Calculated properties

crystal, space group, system, functional, remark, b(¹⁸³W) (hyperfine tensor with A∥ = a + 2b) [MHz]
InGaZnO4, P2/m, "W on In's site next to a vacancy of Ga, Ga and Zn ordered in rows, charge -1, spin 1/2, on the In site with 6 O at a mean 2.19 Å, about C1 symmetry, nucleus: W with 6 O at 1.80 to 2.10 Å, part of the defect and with the most spin", HSE06, "transition-metal guests' couplings missed their lab check; sensitive to the k-mesh; the orbital term is left out, and may be large; the isotropic part lacks core polarization; in a test radical the isotropic part was over 25% off the all-electron value", -34.3
rutile germanium dioxide, P4_2/mnm, "W dopant on a Ge site (WGe), charge +1, spin 1/2, about D2h symmetry, nucleus: W with 6 O at 1.92 to 1.94 Å, part of the defect and with the most spin", PBEsol on HSE06 geometries, "transition-metal guests' couplings missed their lab check; the orbital term is left out, and may be large; the isotropic part lacks core polarization", -32.4
HZO, Pc, "W–Al complex (WHf–AlHf), polar orthorhombic phase, Hf and Zr in alternate (001) planes, charge -2, spin 3/2, about C1 symmetry, nucleus: W with 6 O at 2.07 to 2.17 Å, part of the defect and with the most spin", HSE06, "transition-metal guests' couplings missed their lab check; the orbital term is left out, and may be large; the isotropic part lacks core polarization; in a test radical the isotropic part was over 25% off the all-electron value", 2.78
monoclinic hafnium oxide, P2_1/c, "Y–W complex (YHf–WHf), charge 0, spin 1/2, about C1 symmetry, nucleus: W with 7 O at 1.92 to 2.22 Å, part of the defect and with the most spin", r²SCAN on HSE06 geometries, "transition-metal guests' couplings missed their lab check; the orbital term is left out, and may be large; the isotropic part lacks core polarization; in a test radical the isotropic part was over 25% off the all-electron value", 33.6